DFT results

hydrogen interstitial near the heterointerface of an amorphous ZrO2 film on amorphous Al2O3, z = 4.7 Å into a-Al2O3 (z = 0 at interface 2), nearest bonded atoms 1 O at q = +1 and 2 Al at q = -1 by TASK (remark: one site in one model; one charge is only metastable; its depth differs with its charge; the same calculation in HSE06 missed its lab check) -> (+1/0) charge transition level above the a-ZrO2 VBM 5.01 eV